Calculated properties

densified vitreous SiO2, one Kr atom, at one cell's lowest site, centred 2.95 Å from the nearest atom of the undisturbed glass, closest contact Kr to O 3.03 Å, at rest | r²SCAN+rVV10 (remark: the glass is a bond-switching model) | atoms-in-molecules (AIM) charge on krypton 0.02 e | largest single-atom displacement of the glass network 0.10 Å | glass strain energy 0.04 eV
Rh4 cluster on Cu(100), unreacted with the surface | DFT-PBEsol (remark: the same calculation in r2SCAN+rVV10 missed its lab check; a larger cell may hold a lower, longer shape) | energy of the heaped or upright form less the flat-lying form 2.08 eV
surface decomposition of CHCHC* to CCHC* + H* on the Al termination of Al3Ti(110) | harmonic transition-state theory on RPBE//rev-vdW-DF2 | base-10 logarithm of the forward reaction rate constant in s⁻¹ at 200 °C 2.0 | base-10 logarithm of the forward reaction rate constant in s⁻¹ at 300 °C 4.0 | base-10 logarithm of the forward reaction rate constant in s⁻¹ at 400 °C 5.4 | common logarithm of the rate constant of the back reaction in s⁻¹ per site, at 300 °C and unit coverages 6.6
clean Si(001)-2×1, with one P atom in the nearest like top site that isn't bonded to the site, reaction AsH3(g) → AsH2* + H* (dissociative adsorption) at the two atoms of one dimer (bare Si and bare Si), 2.36 nm² cell | rev-vdW-DF2//r²SCAN+rVV10 (remark: not checked against measurements) | reaction energy relative to the separated reactants -2.33 eV
4H-carborundum (P6_3mc), V_Si-Cl_C associate, 4H polytype, charge +2, spin 3/2, on the hexagonal site of Si and the quasi-cubic site of C, about Cs symmetry, nucleus: Cl with 3 Si at 2.29 to 2.34 Å, part of the defect, 3.04 Å from the atom with the most spin | r²SCAN on HSE06 geometries (remark: a state with opposed spins is lower; the ground state is unsure; the isotropic part lacks core polarization; in a test radical the isotropic part was over 25% off the all-electron value) | isotropic part of the ³⁵Cl hyperfine interaction 19.6 MHz | anisotropic ³⁵Cl hyperfine parameter b (A∥ = a + 2b) 2.13 MHz
reaction MoH(EtCp)* → MoH* + (EtCp)* on Mo(110) | RPBE//rev-vdW-DF2 (remark: the saddle has no imaginary mode on a rigid slab) | energy barrier for the surface reaction from the adsorbed initial state 0.26 eV
Al-terminated γ-TiAl(110) with one Ti atom replaced by Ta at a depth of 4.2 Å, indices of the four-atom cell | rev-vdW-DF2 | signed vertical distance of Ta above the clean slab's top atoms -4.15 Å | Ta offset from the lattice site 0.01 Å | r(Ta–nearest Ti) 2.78 Å | r(Ta–nearest Al) 2.84 Å | net charge on tantalum (Bader partitioning) -0.66 e | greatest distance moved by a host atom 0.01 Å
Hf0.5Zr0.5O2 in the polar orthorhombic Pca2_1 structure doped with Sn at 6.25% of cation sites and containing uncompensated O vacancies at 1.56% of O sites, stress-free, one quasi-random Hf15Zr15Sn2O63 cell, single domain, axis 1 the long one and 3 along the polarization as counted from fluorite | r²SCAN+rVV10 (remark: not checked against measurements) | e33 -1.51 C/m² | e31 -1.97 C/m² | e32 -1.81 C/m² | e15 -0.31 C/m² | e24 0.63 C/m²
MoSi2(10-11) surface reaction MoOI2* → MoI2* + O* (hexagonal crystal structure, Si-terminated slab) | harmonic transition-state theory on rev-vdW-DF2 (remark: this method missed its lab check on barriers) | base-10 logarithm of the forward reaction rate constant in s⁻¹ at 200 °C 3.4 | base-10 logarithm of the forward reaction rate constant in s⁻¹ at 300 °C 5.1 | base-10 logarithm of the forward reaction rate constant in s⁻¹ at 400 °C 6.2 | common logarithm of the rate constant of the back reaction in s⁻¹ per site, at 300 °C and unit coverages 7.7
sapphire (aluminium oxide), C_i, net spin 1 μB at charge +3 and 0 μB at charge +2 | DFT-HSE06 (remark: the same atoms are lower as another defect) | generalized coordinate change ΔQ, charge states +3/+2 3.25 amu^½ Å | maximum ionic displacement between the +3 and +2 charge states 0.41 Å
LN (R3c), LiNbO3-type structure, in biaxial tension in (0001), equal strains in the plane, free along its normal | DFT-PBEsol (remark: not checked against measurements; in r2SCAN an instability sets in before the peak) | ideal biaxial strength (first maximum of the true stress) 10.7 GPa | biaxial engineering strain at peak stress 9 %
a-InGaZnO (In:Ga:Zn = 1:1:4), Zn atom (neighbours O at 1.88, 1.91 and 1.93 Å; nearest metal Zn at 2.87 Å; 2.27 Å from the defect) at an O vacancy (charge +1; the missing O was bonded to 4 Zn; nearest metals Zn at 1.9 Å, Zn at 2.1 Å, Zn at 2.3 Å, Zn at 3.1 Å and In at 3.5 Å) | HSE06 on r²SCAN geometries (remark: not checked against measurements; a learned potential made the glass; the isotropic part lacks core polarization; this form is never the stable one in HSE06) | contact hyperfine coupling to the Zn-67 nucleus 12.8 MHz | principal ⁶⁷Zn HFCC (smallest in magnitude) 8.2 MHz | intermediate-magnitude principal component of the zinc-67 hyperfine interaction 11.8 MHz | ⁶⁷Zn hyperfine coupling A_zz (largest-magnitude principal value) 18.5 MHz
formation of SiF(OH)2(OS(O)2(OH)) and SiH3(OH) from H2SO4 and SiF(OH)2(OSiH3) in water, undissociated molecules at 1 mol/L in pure water, no explicit solvent | DLPNO-CCSD(T)/CBS//B3LYP-D4 plus ωB97M-V/SMD solvation (remark: checked against only a few measurements) | reaction free energy at 25 °C 30.2 kJ mol⁻¹
ZnInGaO4 (R3m), interstitial Fe, ordered model, charge +3, 5 unpaired electrons | DFT-HSE06 | on-site IFC of Fe (softest axis) 12.9 eV/Å² | intermediate principal value of the onsite force-constant tensor Φ_ii of the iron atom 15.6 eV/Å² | on-site force constant of Fe along the stiffest direction 15.9 eV/Å²
amorphous In-Ga-Zn oxide (In:Ga:Zn = 1:3:2), O atom (bonded to 3 Ga at 1.87 to 1.89 Å), defect-free, quenched sample 2 | HSE06 on r²SCAN geometries (remark: such values missed their lab check; a learned potential made the glass) | ¹⁷O quadrupole coupling C_Q (eQV_zz/h) 6.23 MHz
adsorption system of TaCl5 on hydroxylated TiO2(001) (anatase), 4.7 terminal OH nm^-2, coverage 0.78 per nm², intact | r²SCAN+rVV10 (remark: not checked against measurements; the real surface's reconstruction is left out) | adsorption energy (negative if bound) -1.57 eV
zinc-blende Si0.5Ge0.5 (F-43m), H_i-P_Si associate, an ordered alloy, charge +1, spin 1/2, about C3v symmetry, nucleus: Si with 4 Ge at 2.36 to 2.40 Å, 2.36 Å from the atom with the most spin, mean of 3 alike | DD-PBE0 on HSE06 geometries (remark: this charge is never the stable one) | Voronoi spin population of the atom 0.019 electrons
gas-phase reaction RuH2(CO)4 → Ru(CO)4 + H2 | ωB97M(2)//PBE0-D3(BJ) (remark: not checked against measurements) | ΔrH(298 K) 111.6 kJ mol⁻¹
clean TiN(100), MoOCl4 adsorbed on a full inhibitor layer of acetic acid (bound by AcOH → C2H3O2* + ½ H2; 5.6 per nm²), 1.78 nm² cell | rev-vdW-DF2//r²SCAN+rVV10 (remark: not checked against measurements; the adsorbed precursor is ionized, so this holds only at about one per cell) | adsorption energy of the intact molecule, negative when bound -1.72 eV
third intermediate in the aqueous cleavage of the Si-N bond of Si(NH2)3-NHSiF3 (a cluster model of silicon nitride) by HF with H3O⁺, 3 further explicit waters, etchant at 1 mol/L, its parts already together, associative path; at this point: adduct | B3LYP-D4/C-PCM | Si(central)–N(leaving) bond length 1.736 Å | Si–O bond distance (new bond) 1.648 Å | bond angle between the newly attached and departing groups 127 degrees
a-InGaZnO (In:Ga:Zn = 1:3:6), Ga atom (bonded to 4 O; 3.09 Å from the defect) at interstitial H (charge -1; as H on metal; nearest metals Ga at 1.6 Å, Zn at 1.9 Å, Zn at 2.6 Å, Ga at 2.7 Å and Ga at 3.1 Å) | DFT-r2SCAN (remark: such values missed their lab check; a learned potential made the glass; usually not the lowest form at this charge; the sign means little, as η is near 1) | ⁷¹Ga quadrupole coupling C_Q (eQV_zz/h) -9.7 MHz | EFG tensor asymmetry 0.91
gaseous Sb2Cl10 in the saturated vapor over solid Sb2Cl10 (SMILES [Cl][Sb-]1([Cl])([Cl])([Cl])[Cl+][Sb-]([Cl])([Cl])([Cl])([Cl])[Cl+]1), molecular crystal, space group P21/c, 4 formula units per primitive cell | r²SCAN+rVV10//rev-vdW-DF2 (remark: the same calculation in rev-vdW-DF2 missed its lab check on differences between like compounds; melting and decomposition are ignored) | mole fraction at T(P_vap = 1 Torr) 1.1e-06
indium zinc oxide (amorphous, 5 In per 1 Zn), O atom (bonded to 3 In and 1 Zn; 3.96 Å from the defect) at an O vacancy (charge +2; the missing O was bonded to 4 In; nearest metals In at 2.1 Å, In at 2.2 Å, In at 2.4 Å, In at 2.8 Å and In at 3.6 Å) | DFT-r2SCAN (remark: not checked against measurements; a learned potential made the glass; without the cell's charged background, about 0.2 eV higher per unit of positive charge; with the core hole its sign may differ) | initial-state chemical shift of the O 1s binding energy from its mean in the defect-free film 0.25 eV | defect-induced initial-state shift in the O 1s binding energy of the same atom -0.30 eV
perovskite-type SrHfO3, (111) film at +2% biaxial strain, space group P21/c | DFT-PBEsol (remark: not checked against measurements) | ΔE_strain relative to the unstrained structure 45.1 meV per formula unit | average in-plane stress σ_avg (> 0 for tension) 5.5 GPa
a free-standing (0001) film of 4 cation layers cut from wurtzite (P63mc) AlN, 2×2 cell, with 3 × (OH⁻ added on the positive face and H⁺ added on the negative face) per 33 Å² cell | r²SCAN+rVV10 (remark: not checked against measurements) | interlayer separation Δz between cation planes 1 and 2 (plane 1 at the positive polar surface) 2.780 Å | interlayer separation Δz between cation planes 2 and 3 (plane 1 at the positive polar surface) 2.486 Å | interlayer separation Δz between cation planes 3 and 4 (plane 1 at the positive polar surface) 2.498 Å
wurtzite GaN (P63mc), Ni on Ga's site, charge 0, spin 3/2, about C3v symmetry, nucleus: Ga with 4 N at 1.94 to 1.96 Å, 3.17 Å from the atom with the most spin, mean of 3 alike, the lower in isotropic coupling's size of 2 such | DFT-HSE06 (remark: the isotropic part lacks core polarization) | ⁶⁹Ga principal hyperfine coupling constant (smallest in magnitude) -1.26 MHz | middle principal value of A(⁶⁹Ga) by magnitude -3.26 MHz | ⁶⁹Ga principal hyperfine coupling constant (largest in magnitude) -4.28 MHz
process e⁻ + IrCl2(NH2) → IrCl2⁻ + NH2 (DEA, gas phase) | B2GP-PLYP-D3(BJ)//ωB97X-D3(BJ) (remark: not checked against measurements) | reaction threshold energy from thermochemistry at 0 K -0.21 eV
the gas-phase dissociative electron attachment e⁻ + CCl3Br → CCl3 + Br⁻ | ωB97M-V//ωB97X-D3(BJ) (remark: not checked against measurements) | reaction threshold energy from thermochemistry at 0 K -1.04 eV
magnesium aluminum oxide spinel, B_Al | DD-RSH-CAM | no-phonon line energy for electron trapping by the defect in charge state +1 6.47 eV | E_rel (e⁻ capture at q = +1) 1.61 eV | ⟨ħω⟩ (e⁻ capture, initial q = +1) 76 meV | Huang–Rhys factor (lower bound) for electron capture in the +1 charge state 21.2 | classical electron capture barrier for charge state +1 3.67 eV | emission maximum assuming radiative electron capture by a center of charge +1 4.86 eV
OsAl (Pm-3m), jump of one host Os atom into a neighboring Os vacancy, 3 Å jump with fractional vector 1, 0, 0 | LAK + a wind-force scattering model (remark: the same calculation in r2SCAN missed its lab check; its sign is often wrong in transition metals) | K (= Z*_w·ρ, j ∥ jump direction, negative along the electron flow) -100 micro-ohm cm
non-crystalline HfO2 with 6.7 surface OH groups per square nanometer, bis(cyclopentadienyl)dimethylhafnium adsorbed on a full inhibitor layer of acetylacetone (enol) (bound by Hacac + OH* → C5H7O2* + H2O; 3.3 per nm²), 1.19 nm² cell | transition-state theory on HSE06-D3(BJ)//r²SCAN+rVV10 (remark: not checked against measurements; one patch of a glass that a learned potential made; with estimated vibrations) | activation energy for molecular desorption from the Arrhenius equation at 250 °C 0.58 eV | decadic logarithm of the molecular desorption rate constant in s⁻¹ at 150 °C 10.9 | decadic logarithm of the molecular desorption rate constant in s⁻¹ at 250 °C 12.2 | decadic logarithm of the molecular desorption rate constant in s⁻¹ at 350 °C 13.1
layered hexagonal (held flat) Al0.75Sc0.25N with Be on 18.8% of the cation sites and compensating vacancies on 6.25% of the N sites, stress-free, one quasi-random Al27Sc12Be9N45 cell | DFT-r2SCAN (remark: not checked against measurements) | lattice constant a 3.370 Å | c-axis lattice constant 4.243 Å